First-principles data

Within LAK on r²SCAN geometries, an O atom (bonded to 2 Ga and 1 Zn; 3.25 Å from the defect) at an O vacancy (charge +2; the missing O was bonded to 3 Ga; nearest metals Ga at 2.2 Å, Ga at 2.3 Å, Ga at 2.4 Å, Ga at 2.9 Å and Ga at 3.3 Å) in amorphous gallium-zinc oxide (5:1 Ga:Zn) (remark: such values missed their lab check; a learned potential made the glass) is found to have an oxygen-17 quadrupolar coupling C_Q of 5.07 MHz.

An O atom (bonded to 1 In and 2 Ga; 2.81 Å from the defect) at an O vacancy holding one H (charge +1; as H on metal; the missing O was bonded to 1 In, 2 Ga and 1 Zn; nearest metals Ga at 2.0 Å, Zn at 2.1 Å, In at 2.3 Å, Ga at 2.4 Å and Ga at 3.4 Å) in amorphous In-Ga-Zn oxide (In:Ga:Zn = 2:3:1) was studied in HSE06 on r²SCAN geometries (remark: such values missed their lab check; a learned potential made the glass; includes a lasting rearrangement of the glass), where its oxygen-17 quadrupolar coupling C_Q equals 5.97 MHz.

An O atom (bonded to 2 In and 2 Ga at 1.92 to 2.17 Å) in amorphous indium-gallium oxide (2:1 In:Ga) (pristine, quenched model 4) was studied in r²SCAN with semicore states (remark: such values missed their lab check; a learned potential made the glass), where its oxygen-17 quadrupolar coupling C_Q equals -2.44 MHz.

Within r2SCAN, an O atom (bonded to 2 Ga and 1 Zn; 3.60 Å from the defect) at interstitial H (charge -1; as a hydroxyl; nearest metals Ga at 2.4 Å, In at 2.7 Å, Ga at 3.0 Å, Ga at 3.3 Å and Ga at 3.4 Å) in amorphous In-Ga-Zn oxide (In:Ga:Zn = 1:4:1) (remark: such values missed their lab check; a learned potential made the glass; metals trap two of the electrons, and in HSE06 such forms are almost never as stable as charge +1; includes a lasting rearrangement of the glass) is found to have an oxygen-17 quadrupolar coupling C_Q of 3.25 MHz and a quadrupolar asymmetry of 0.50.

An O atom (bonded to 4 In at 2.08 to 2.47 Å) in amorphous In-Zn oxide (In:Zn = 5:1) (defect-free, quenched sample 6) was studied in LAK on r²SCAN geometries (remark: such values missed their lab check; a learned potential made the glass), where its oxygen-17 quadrupolar coupling C_Q equals -3.09 MHz.

Within LAK on r²SCAN geometries, an O atom (bonded to 1 In and 2 Zn; 2.71 Å from the defect) at an O vacancy (charge +2; the missing O was bonded to 2 In and 2 Zn; nearest metals In at 2.4 Å, In at 2.5 Å, Zn at 2.5 Å, Zn at 2.9 Å and Zn at 2.9 Å) in amorphous indium-zinc oxide (1:3 In:Zn) (remark: such values missed their lab check; a learned potential made the glass) is found to have an oxygen-17 quadrupolar coupling C_Q of 4.68 MHz.

An O atom (bonded to 1 In, 1 Ga and 1 Zn; 3.67 Å from the defect) at an O vacancy holding one H (charge +1; as H on metal; the missing O was bonded to 1 In, 1 Ga and 1 Zn; nearest metals Ga at 1.8 Å, Zn at 1.9 Å, In at 2.3 Å, Ga at 3.2 Å and Ga at 3.5 Å) in amorphous oxide with a metal composition of In:Ga:Zn = 3:2:1 was studied in HSE06 on r²SCAN geometries (remark: such values missed their lab check; a learned potential made the glass), where its oxygen-17 quadrupolar coupling C_Q equals 5.43 MHz.

Within LAK on r²SCAN geometries, an O atom (bonded to 4 Zn; 3.25 Å from the defect) at an O vacancy (charge 0; the missing O was bonded to 4 Zn; nearest metals Zn at 1.7 Å, Zn at 1.7 Å, Zn at 1.8 Å, Zn at 2.4 Å and Zn at 3.2 Å) in amorphous indium-zinc oxide (1:5 In:Zn) (remark: such values missed their lab check; a learned potential made the glass) is found to have an oxygen-17 quadrupolar coupling C_Q of -1.62 MHz.

Within LAK on r²SCAN geometries, an O atom (bonded to 4 Ga; to 3 Ga without the defect; 3.33 Å from the defect) at interstitial H (charge -1; as a hydroxyl; nearest metals Ga at 2.4 Å, Ga at 2.4 Å, Ga at 2.6 Å, Ga at 2.6 Å and Ga at 2.6 Å) in Ga2O3 (amorphous) (remark: such values missed their lab check; a learned potential made the glass; metals trap two of the electrons; includes a lasting rearrangement of the glass; the sign means little, as η is near 1) is found to have an oxygen-17 quadrupolar coupling C_Q of -1.98 MHz.

Within LAK on r²SCAN geometries, an O atom (bonded to 1 In and 2 Ga; 2.95 Å from the defect) at an O vacancy (charge +2; the missing O was bonded to 1 In and 2 Ga; nearest metals In at 2.4 Å, Ga at 2.4 Å, Zn at 2.7 Å, Zn at 2.8 Å and Zn at 3.0 Å) in amorphous oxide with a metal composition of In:Ga:Zn = 1:2:1 (remark: such values missed their lab check; a learned potential made the glass) is found to have an oxygen-17 quadrupolar coupling C_Q of 5.38 MHz.

An O atom (bonded to 1 In and 2 Ga; to 2 In and 2 Ga without the defect; 3.16 Å from the defect) at an O vacancy with one H 2.3 Å away (charge -1; as H on metal; the missing O was bonded to 3 In and 1 Ga; the metals nearest to the vacant site are Ga at 1.8 Å, In at 2.1 Å, In at 2.3 Å, In at 2.7 Å and Zn at 3.0 Å) in amorphous In-Ga-Zn oxide (In:Ga:Zn = 3:1:2) was studied in HSE06 on r²SCAN geometries (remark: such values missed their lab check; a learned potential made the glass; the structure isn't a minimum in HSE06; it may ionize in a larger cell; metals trap two of the electrons, and in HSE06 such forms are almost never as stable as charge +1), where its oxygen-17 quadrupolar coupling C_Q equals 3.78 MHz.

An O atom (bonded to 1 In, 1 Ga and 2 Zn; 3.04 Å from the defect) at an O vacancy holding one H (charge +1; as H on metal; the missing O was bonded to 4 Zn; nearest metals Zn at 1.9 Å, Zn at 1.9 Å, Zn at 1.9 Å, Zn at 2.2 Å and Ga at 3.4 Å) in amorphous oxide with a metal composition of In:Ga:Zn = 5:1:6 was studied in r2SCAN (remark: such values missed their lab check; a learned potential made the glass), where its oxygen-17 quadrupolar coupling C_Q equals 2.07 MHz and its quadrupolar asymmetry equals 0.84.

Within LAK on r²SCAN geometries, an O atom (bonded to 2 In and 2 Zn at 2.02 to 2.33 Å) in amorphous indium-zinc oxide (1:2 In:Zn) (pristine, quenched model 3) (remark: such values missed their lab check; a learned potential made the glass) is found to have an oxygen-17 quadrupolar coupling C_Q of 1.56 MHz.

Within LAK on r²SCAN geometries, an O atom (bonded to 3 Ga at 1.86 to 2.09 Å) in amorphous indium-gallium oxide (1:5 In:Ga) (pristine, quenched model 3) (remark: such values missed their lab check; a learned potential made the glass) is found to have an oxygen-17 quadrupolar coupling C_Q of 3.47 MHz.

Within HSE06 on r²SCAN geometries, an O atom (bonded to 3 In and 1 Ga; 3.37 Å from the defect) at interstitial H (charge +1; as a hydroxyl; nearest metals In at 2.5 Å, Ga at 2.7 Å, In at 2.7 Å, In at 2.8 Å and Ga at 2.9 Å) in amorphous indium-gallium oxide (1:1 In:Ga) (remark: such values missed their lab check; a learned potential made the glass) is found to have an oxygen-17 quadrupolar coupling C_Q of 2.32 MHz.

Within r2SCAN, an O atom (bonded to 1 In and 2 Ga; 3.04 Å from the defect) at an O vacancy holding one H (charge +1; as H on metal; the missing O was bonded to 2 In and 1 Ga; nearest metals In at 1.9 Å, In at 2.1 Å, Ga at 2.8 Å, Zn at 3.3 Å and Ga at 3.4 Å) in amorphous oxide with a metal composition of In:Ga:Zn = 1:3:2 (remark: such values missed their lab check; a learned potential made the glass) is found to have an oxygen-17 quadrupolar coupling C_Q of 5.73 MHz and a quadrupolar asymmetry of 0.36.

Within LAK on r²SCAN geometries, an O atom (bonded to 2 Ga and 1 Zn; 3.04 Å from the defect) at interstitial H (charge +1; as a hydroxyl; nearest metals Ga at 2.3 Å, Zn at 2.4 Å, Zn at 2.5 Å, Ga at 2.7 Å and Ga at 2.8 Å) in amorphous Ga-Zn oxide (Ga:Zn = 1:1) (remark: such values missed their lab check; a learned potential made the glass) is found to have an oxygen-17 quadrupolar coupling C_Q of 4.07 MHz.

An O atom (bonded to 2 In and 1 Zn; 3.55 Å from the defect) at an O vacancy (charge 0; the missing O was bonded to 2 In and 2 Zn; nearest metals Zn at 1.7 Å, In at 1.8 Å, In at 2.1 Å, Zn at 2.3 Å and Zn at 3.0 Å) in amorphous indium-zinc oxide (1:1 In:Zn) was studied in HSE06 on r²SCAN geometries (remark: such values missed their lab check; a learned potential made the glass), where its oxygen-17 quadrupolar coupling C_Q equals 4.79 MHz.

Within r²SCAN with semicore states, an O atom (bonded to 1 In and 2 Ga at 1.83 to 2.18 Å) (the lower in coupling of 2 such) in amorphous indium-gallium oxide (1:2 In:Ga) (pristine, quenched model 8) (remark: such values missed their lab check; a learned potential made the glass) is found to have an oxygen-17 quadrupolar coupling C_Q of 4.26 MHz.

Within r2SCAN, an O atom (bonded to 2 Ga and 2 Zn; 3.69 Å from the defect) at interstitial H (charge +1; as a hydroxyl; nearest metals Zn at 2.3 Å, Zn at 2.5 Å, Ga at 2.6 Å, Zn at 2.8 Å and Zn at 2.9 Å) in amorphous Ga-Zn oxide (Ga:Zn = 1:2) (remark: such values missed their lab check; a learned potential made the glass) is found to have an oxygen-17 quadrupolar coupling C_Q of 1.45 MHz and a quadrupolar asymmetry of 0.47.

Within LAK on r²SCAN geometries, an O atom (bonded to 1 In, 2 Ga and 1 Zn; to 1 In, 1 Ga and 2 Zn without the defect; 3.15 Å from the defect) at an O vacancy (charge +2; the missing O was bonded to 2 In and 1 Ga; nearest metals Ga at 2.3 Å, In at 2.5 Å, Zn at 2.6 Å, In at 2.9 Å and Zn at 3.2 Å) in non-crystalline InGaZnO4 formed by cooling at 3 kelvin per picosecond (remark: such values missed their lab check; a learned potential made the glass; includes a lasting rearrangement of the glass) is found to have an oxygen-17 quadrupolar coupling C_Q of 2.53 MHz.

Within r2SCAN, an O atom (bonded to 1 In, 1 Ga and 2 Zn; to 1 In, 1 Ga and 1 Zn without the defect; 3.17 Å from the defect) at an O vacancy holding two H (charge +2; as one H on metal and a hydroxyl; the missing O was bonded to 2 In and 1 Ga; nearest metals Ga at 1.7 Å, In at 2.3 Å, In at 2.9 Å, In at 3.3 Å and Zn at 3.4 Å) in amorphous oxide with a metal composition of In:Ga:Zn = 3:1:1 (remark: such values missed their lab check; a learned potential made the glass; includes a lasting rearrangement of the glass) is found to have an oxygen-17 quadrupolar coupling C_Q of -4.20 MHz and a quadrupolar asymmetry of 0.80.

An O atom (bonded to 4 Zn; to 3 Zn without the defect; 2.59 Å from the defect) at interstitial H (charge -1; as H on metal; nearest metals Zn at 1.7 Å, Zn at 1.9 Å, Zn at 2.0 Å, Zn at 3.1 Å and Zn at 3.4 Å) in amorphous In-Ga-Zn oxide (In:Ga:Zn = 1:3:6) was studied in HSE06 on r²SCAN geometries (remark: such values missed their lab check; a learned potential made the glass; usually not the lowest form at this charge; includes a lasting rearrangement of the glass; the sign means little, as η is near 1), where its oxygen-17 quadrupolar coupling C_Q equals -2.99 MHz.

Within HSE06 on r²SCAN geometries, an O atom (bonded to 2 In and 1 Zn; 2.96 Å from the defect) at an O vacancy holding one H (charge +1; as H on metal; the missing O was bonded to 4 In; nearest metals In at 1.9 Å, In at 2.4 Å, In at 2.4 Å, In at 2.8 Å and Zn at 3.5 Å) in amorphous In-Zn oxide (In:Zn = 2:1) (remark: such values missed their lab check; a learned potential made the glass) is found to have an oxygen-17 quadrupolar coupling C_Q of 4.99 MHz.

An O atom (neighbours In at 2.12 Å (which has 5 O), Ga at 2.12 Å (5 O), In at 2.24 Å (5 O), In at 2.29 Å (6 O); 2.77 Å from the defect) at interstitial H (charge -1; as H on metal; nearest metals In at 1.8 Å, In at 2.6 Å, In at 2.9 Å, In at 3.0 Å and In at 3.1 Å) in amorphous oxide with a metal composition of In:Ga:Zn = 10:1:1 was studied in HSE06 on r²SCAN geometries (remark: such values missed their lab check; a learned potential made the glass; the structure isn't a minimum in HSE06; usually not the lowest form at this charge), where its oxygen-17 quadrupolar coupling C_Q equals 1.26 MHz and its quadrupolar asymmetry equals 0.37.

Within LAK on r²SCAN geometries, an O atom (bonded to 3 Ga; 3.65 Å from the defect) at interstitial H (charge -1; as H on metal; nearest metals Ga at 1.7 Å, Zn at 1.8 Å, Ga at 2.2 Å, Zn at 3.0 Å and Ga at 3.1 Å) in amorphous Ga-Zn oxide (Ga:Zn = 2:1) (remark: such values missed their lab check; a learned potential made the glass; usually not the lowest form at this charge; the sign means little, as η is near 1) is found to have an oxygen-17 quadrupolar coupling C_Q of -3.79 MHz.

Within LAK on r²SCAN geometries, an O atom (bonded to 1 In, 1 Ga and 2 Zn at 1.86 to 2.39 Å) in amorphous In-Ga-Zn oxide (In:Ga:Zn = 1:1:2) (defect-free, quenched sample 7) (remark: such values missed their lab check; a learned potential made the glass) is found to have an oxygen-17 quadrupolar coupling C_Q of 2.57 MHz.

Within r2SCAN, an O atom (neighbours Zn at 1.94 Å (which has 5 O), In at 1.98 Å (6 O), In at 2.03 Å (6 O); 2.8 Å from the defect) at interstitial H (charge -1; as H on metal; nearest metals Ga at 1.6 Å, Zn at 1.9 Å, Zn at 3.1 Å, In at 3.2 Å and In at 3.3 Å) in amorphous oxide with a metal composition of In:Ga:Zn = 2:1:3 (remark: such values missed their lab check; a learned potential made the glass; usually not the lowest form at this charge; includes a lasting rearrangement of the glass) is found to have an oxygen-17 quadrupolar coupling C_Q of 4.42 MHz and a quadrupolar asymmetry of 0.36.

Within HSE06 on r²SCAN geometries, an O atom (bonded to 4 Zn; 2.92 Å from the defect) at an O vacancy holding two H (charge +2; as one H on metal and a hydroxyl; the missing O was bonded to 4 Zn; nearest metals Zn at 1.9 Å, Zn at 1.9 Å, Zn at 2.3 Å, Zn at 2.9 Å and Zn at 3.1 Å) in amorphous gallium-zinc oxide (1:5 Ga:Zn) (remark: such values missed their lab check; a learned potential made the glass) is found to have an oxygen-17 quadrupolar coupling C_Q of -2.15 MHz.

An O atom (bonded to 4 In; 2.84 Å from the defect) at an O vacancy (charge +2; the missing O was bonded to 3 In and 1 Ga; nearest metals Ga at 2.0 Å, In at 2.3 Å, In at 2.7 Å, In at 2.8 Å and In at 3.1 Å) in amorphous indium-gallium oxide (3:1 In:Ga) was studied in HSE06 on r²SCAN geometries (remark: such values missed their lab check; a learned potential made the glass), where its oxygen-17 quadrupolar coupling C_Q equals 3.03 MHz.

Within HSE06 on r²SCAN geometries, an O atom (bonded to 1 In, 2 Ga and 1 Zn; 3.13 Å from the defect) at interstitial H (charge -1; as H on metal; nearest metals In at 1.8 Å, Ga at 1.9 Å, Ga at 2.7 Å, Ga at 3.2 Å and In at 3.2 Å) in amorphous In-Ga-Zn oxide (In:Ga:Zn = 2:1:1) (remark: such values missed their lab check; a learned potential made the glass; the structure isn't a minimum in HSE06; usually not the lowest form at this charge; includes a lasting rearrangement of the glass) is found to have an oxygen-17 quadrupolar coupling C_Q of -2.35 MHz.